First-principles data

Calculations on a rocksalt-structured MgO/CaO superlattice with (110) interfaces (3 and 1 cation planes in turn, stress-free, space group Pmmm, pseudocubic axes a ≤ b) with PBEsol on r2SCAN+rVV10 geometries (remark: this method missed its lab check) yield an optical dielectric constant along the a axis of 3.44, an electronic dielectric constant ε_∞ along b of 3.44 and an optical-frequency dielectric constant for E ∥ c of 3.50.
Calculations on perovskite SrTiO3 with 1 Ba for Sr in 4 formula units ((001) film at -1% biaxial strain, space group Cmm2, pseudocubic axes a ≤ b) with LDA (remark: the same calculation in PBEsol on the r2SCAN+rVV10 structure missed its lab check; for one orientation of the dopants) yield an optical dielectric constant along the a axis of 6.39, an electronic dielectric constant ε_∞ along b of 6.37 and an optical-frequency dielectric constant for E ∥ c of 6.05.
Calculations on perovskite CaTiO3 with 1 Mg for Ti and 2 La for Ca in 8 formula units (lowest arrangement found, stress-free, space group P1, pseudocubic axes a ≤ b ≤ c) with LDA (remark: the same calculation in PBEsol on the r2SCAN+rVV10 structure missed its lab check) yield an optical dielectric constant along the a axis of 5.91, an electronic dielectric constant ε_∞ along b of 5.91 and an optical-frequency dielectric constant for E ∥ c of 5.85.
Calculations on perovskite-type SrSnO3 ((001) film, +2% biaxial epitaxial strain, Pnma, a_pc ≤ b_pc) with LDA (remark: the same calculation in PBEsol on the r2SCAN+rVV10 structure missed its lab check) yield an optical dielectric constant along the a axis of 4.51, an electronic dielectric constant ε_∞ along b of 4.51 and an optical-frequency dielectric constant for E ∥ c of 4.41.
With PBEsol on r2SCAN+rVV10 geometries, we obtain for Al/F co-doped SrHfO3 perovskite (1 Al replacing Hf and 1 F replacing O per 8 f.u.) (most stable configuration found, fully relaxed, P1 symmetry, pseudocubic a ≤ b ≤ c) (remark: this method missed its lab check) an optical dielectric constant along the a axis of 4.31, an electronic dielectric constant ε_∞ along b of 4.31 and an optical-frequency dielectric constant for E ∥ c of 4.27.
Calculations on Ti-site-substituted SrTiO3 in the perovskite structure (1 Ge per 4 f.u.) (P4/m, stress-free, axes a_pc ≤ b_pc ≤ c_pc) with LDA (remark: the same calculation in PBEsol on the r2SCAN+rVV10 structure missed its lab check) yield an optical dielectric constant along the a axis of 5.72, an electronic dielectric constant ε_∞ along b of 5.72 and an optical-frequency dielectric constant for E ∥ c of 5.71.
With PBEsol, we obtain for a rutile TiO2/GeO2 (100) superlattice (alternating 3 and 1 cation planes, zero stress, space group P2/m, ideal rutile axes) (remark: the same calculation in PBEsol on the r2SCAN+rVV10 structure missed its lab check) an optical dielectric constant along the a axis of 6.31, an electronic dielectric constant ε_∞ along b of 6.35 and an optical-frequency dielectric constant for E ∥ c of 7.85.
Calculations on rutile-type TiO2 with 1 Hf substituted for Ti per 8 formula units (P1 structure, (101) film constrained to the MoO2 lattice, directions refer to the ideal rutile unit cell) with PBEsol on r2SCAN+rVV10 geometries (remark: this method missed its lab check; for one orientation of the dopants) yield an optical dielectric constant along the a axis of 6.12, an electronic dielectric constant ε_∞ along b of 6.38 and an optical-frequency dielectric constant for E ∥ c of 7.90.
Calculations on rock-salt MgO with 2 Be for Mg in 16 formula units (one quasi-random cell, stress-free, space group Cm, pseudocubic axes a ≤ b ≤ c) with LDA (remark: the same calculation in PBEsol on the r2SCAN+rVV10 structure missed its lab check) yield an optical dielectric constant along the a axis of 3.14, an electronic dielectric constant ε_∞ along b of 3.14 and an optical-frequency dielectric constant for E ∥ c of 3.16.
With PBEsol on r2SCAN+rVV10 geometries, we obtain for the rutile modification of TiO2 ((001) film strained to 50% of the lattice mismatch with IrO2, space group P42/mnm, ideal rutile axes with a ≤ b) (remark: this method missed its lab check) an optical dielectric constant along the a axis of 7.53, an electronic dielectric constant ε_∞ along b of 7.53 and an optical-frequency dielectric constant for E ∥ c of 8.76.
With PBEsol, we obtain for Ti-site-substituted SrTiO3 in the perovskite structure (1 Hf per 4 f.u.) ((001) film coherently strained to SrMoO3, space group P1, pseudocubic axes with a ≤ b) (remark: the same calculation in PBEsol on the r2SCAN+rVV10 structure missed its lab check; for one orientation of the dopants) an optical dielectric constant along the a axis of 5.48, an electronic dielectric constant ε_∞ along b of 5.49 and an optical-frequency dielectric constant for E ∥ c of 5.43.
Calculations on TiO2 in the rutile structure with La on 2 of the Ti sites and 1 O site left vacant in 8 formula units (most stable configuration found, cell and ions fully relaxed, P1 symmetry, ideal rutile axes (a ≤ b)) with r2SCAN+rVV10 (remark: not checked against measurements; the rutile cell is probably only metastable; the rutile cell is partly reconstructed; from finite fields, so perhaps 2-3% low) yield an optical dielectric constant along the a axis of 4.47, an electronic dielectric constant ε_∞ along b of 4.56 and an optical-frequency dielectric constant for E ∥ c of 4.92.
Calculations on a (001) superlattice of rock-salt MgO and BeO (7 and 1 cation planes in turn, stress-free, space group Pmc21, pseudocubic axes a ≤ b) with LDA (remark: the same calculation in PBEsol on the r2SCAN+rVV10 structure missed its lab check; functionals give different space groups) yield an optical dielectric constant along the a axis of 3.12, an electronic dielectric constant ε_∞ along b of 3.13 and an optical-frequency dielectric constant for E ∥ c of 3.16.
With r2SCAN+rVV10, we obtain for an anatase cell of 8 TiO2 units in which aluminum replaces 2 of the titanium atoms and chlorine replaces 2 of the oxygen atoms (lowest-energy configuration found, relaxed to zero stress, space group P-1, parent anatase axes with a ≤ b) (remark: not checked against measurements; from finite fields, so perhaps 2-3% low) an optical dielectric constant along the a axis of 4.59, an electronic dielectric constant ε_∞ along b of 4.72 and an optical-frequency dielectric constant for E ∥ c of 4.09.
Calculations on perovskite-type KNbO3 (R3m, stress-free, axes a_pc ≤ b_pc ≤ c_pc) with PBEsol on r2SCAN+rVV10 geometries (remark: this method missed its lab check; one mode may be slightly unstable) yield an optical dielectric constant along the a axis of 5.51, an electronic dielectric constant ε_∞ along b of 5.52 and an optical-frequency dielectric constant for E ∥ c of 5.52.
With PBEsol, we obtain for anatase TiO2 with 2 Al for Ti and 1 O vacancy in 12 formula units (lowest arrangement found, stress-free, space group C2/m, the ideal anatase cell's axes a ≤ b) (remark: the same calculation in PBEsol on the r2SCAN+rVV10 structure missed its lab check) an optical dielectric constant along the a axis of 5.83, an electronic dielectric constant ε_∞ along b of 5.58 and an optical-frequency dielectric constant for E ∥ c of 5.59.
Calculations on Ti-site-substituted CaTiO3 in the perovskite structure (3 Hf per 8 f.u.) (one special quasirandom structure, stress-free, space group P1, pseudo-cubic axes ordered a ≤ b ≤ c) with PBEsol on r2SCAN+rVV10 geometries (remark: this method missed its lab check) yield an optical dielectric constant along the a axis of 5.33, an electronic dielectric constant ε_∞ along b of 5.35 and an optical-frequency dielectric constant for E ∥ c of 5.37.
With PBEsol on r2SCAN+rVV10 geometries, we obtain for the anatase polymorph of TiO2 ((100) film at +2% biaxial strain, space group Imma, the ideal anatase cell's axes) (remark: this method missed its lab check) an optical dielectric constant along the a axis of 7.06, an electronic dielectric constant ε_∞ along b of 6.62 and an optical-frequency dielectric constant for E ∥ c of 6.27.
With LDA, we obtain for perovskite CaHfO3 ((111) film at +2% biaxial strain, space group P21/c, pseudocubic axes a ≤ b ≤ c) (remark: the same calculation in PBEsol on the r2SCAN+rVV10 structure missed its lab check) an optical dielectric constant along the a axis of 4.49, an electronic dielectric constant ε_∞ along b of 4.49 and an optical-frequency dielectric constant for E ∥ c of 4.43.
With PBEsol on r2SCAN+rVV10 geometries, we obtain for perovskite-type LaLuO3 ((001)-oriented film under -1% biaxial strain, space group P21/m, pseudocubic setting with a ≤ b) (remark: this method missed its lab check) an optical dielectric constant along the a axis of 4.72, an electronic dielectric constant ε_∞ along b of 4.52 and an optical-frequency dielectric constant for E ∥ c of 4.74.
Calculations on a (100) superlattice of rutile TiO2 and SiO2 (5 and 1 cation planes in turn, stress-free, space group P2/m, the ideal rutile cell's axes) with PBEsol (remark: the same calculation in PBEsol on the r2SCAN+rVV10 structure missed its lab check) yield an optical dielectric constant along the a axis of 6.46, an electronic dielectric constant ε_∞ along b of 6.48 and an optical-frequency dielectric constant for E ∥ c of 8.13.
With LDA, we obtain for the 8-formula-unit anatase TiO2 supercell with 3 Zr substituted for Ti (single SQS, zero stress, space group P2, ideal anatase axes with a ≤ b) (remark: the same calculation in PBEsol on the r2SCAN+rVV10 structure missed its lab check) an optical dielectric constant along the a axis of 5.92, an electronic dielectric constant ε_∞ along b of 5.92 and an optical-frequency dielectric constant for E ∥ c of 5.39.
With LDA, we obtain for Sr-site-substituted SrTiO3 in the perovskite structure (4 Ca per 8 f.u.) (one quasi-random cell, (110) film clamped to the lattice of SrRuO3, space group Pm, pseudocubic axes a ≤ b) (remark: the same calculation in PBEsol on the r2SCAN+rVV10 structure missed its lab check; functionals give different space groups; for one orientation of the dopants) an optical dielectric constant along the a axis of 6.13, an electronic dielectric constant ε_∞ along b of 5.70 and an optical-frequency dielectric constant for E ∥ c of 6.13.
With PBEsol on r2SCAN+rVV10 geometries, we obtain for anatase TiO2 with 1 Al for Ti and 1 Ta for Ti in 16 formula units (lowest arrangement found, stress-free, space group Pmm2, the ideal anatase cell's axes a ≤ b) (remark: this method missed its lab check) an optical dielectric constant along the a axis of 6.49, an electronic dielectric constant ε_∞ along b of 6.49 and an optical-frequency dielectric constant for E ∥ c of 5.96.
With LDA, we obtain for La/Ga co-doped CaTiO3 perovskite (4 La replacing Ca and 4 Ga replacing Ti per 8 f.u.) (one special quasirandom structure, stress-free, space group P1, pseudo-cubic axes ordered a ≤ b ≤ c) (remark: the same calculation in PBEsol on the r2SCAN+rVV10 structure missed its lab check) an optical dielectric constant along the a axis of 5.41, an electronic dielectric constant ε_∞ along b of 5.40 and an optical-frequency dielectric constant for E ∥ c of 5.40.
Calculations on an anatase TiO2 supercell of 8 formula units with 2 Ga and 1 Mo substituting for Ti (most stable configuration found, fully relaxed cell, Cm symmetry, parent anatase axes a ≤ b) with PBEsol on r2SCAN+rVV10 geometries (remark: this method missed its lab check) yield an optical dielectric constant along the a axis of 6.23, an electronic dielectric constant ε_∞ along b of 6.17 and an optical-frequency dielectric constant for E ∥ c of 5.92.
Calculations on perovskite SrTiO3 with 1 Zr for Ti in 4 formula units ((001) film clamped to the lattice of SrVO3, space group P4, pseudocubic axes a ≤ b) with LDA (remark: the same calculation in PBEsol on the r2SCAN+rVV10 structure missed its lab check; for one orientation of the dopants) yield an optical dielectric constant along the a axis of 5.78, an electronic dielectric constant ε_∞ along b of 5.78 and an optical-frequency dielectric constant for E ∥ c of 5.38.
Calculations on TiO2 in the rutile structure with Al on 2 of the Ti sites and 1 O site left vacant in 16 formula units (min-energy config. found, (110) film, 50% of full strain to SnO2 lattice, SG Cm, ideal rutile axes, a ≤ b) with PBEsol (remark: the same calculation in PBEsol on the r2SCAN+rVV10 structure missed its lab check; the rutile cell can't hold a distortion that may lower it; for one orientation of the dopants) yield an optical dielectric constant along the a axis of 6.09, an electronic dielectric constant ε_∞ along b of 6.09 and an optical-frequency dielectric constant for E ∥ c of 6.90.
Calculations on an anatase TiO2 supercell of 16 formula units with 2 Sc and 1 W substituting for Ti (lowest-energy configuration found, relaxed to zero stress, space group P-4m2, parent anatase axes with a ≤ b) with LDA (remark: the same calculation in PBEsol on the r2SCAN+rVV10 structure missed its lab check; functionals give different space groups) yield an optical dielectric constant along the a axis of 6.47, an electronic dielectric constant ε_∞ along b of 6.47 and an optical-frequency dielectric constant for E ∥ c of 5.87.
With PBEsol on r2SCAN+rVV10 geometries, we obtain for perovskite SrTiO3 with 3 Ba for Sr in 8 formula units (one quasi-random cell, stress-free, space group Cm, pseudocubic axes a ≤ b ≤ c) (remark: this method missed its lab check) an optical dielectric constant along the a axis of 6.19, an electronic dielectric constant ε_∞ along b of 6.15 and an optical-frequency dielectric constant for E ∥ c of 6.15.
With PBEsol, we obtain for TiO2:Ca,H (rutile, 1 Ca_Ti + 2 H_i in 16 f.u.) (most stable configuration found, cell and ions fully relaxed, P1 symmetry, ideal rutile axes (a ≤ b)) (remark: the same calculation in PBEsol on the r2SCAN+rVV10 structure missed its lab check; the rutile cell can't hold a distortion that may lower it) an optical dielectric constant along the a axis of 6.62, an electronic dielectric constant ε_∞ along b of 6.63 and an optical-frequency dielectric constant for E ∥ c of 7.70.
Calculations on anatase TiO2 co-doped with 1 Pb substituting for Ti and 2 interstitial H per 8 formula units (lowest-energy config. found, stress σ = 0, s.g. P2, ideal anatase axes a ≤ b) with LDA (remark: the same calculation in PBEsol on the r2SCAN+rVV10 structure missed its lab check) yield an optical dielectric constant along the a axis of 6.35, an electronic dielectric constant ε_∞ along b of 6.35 and an optical-frequency dielectric constant for E ∥ c of 6.01.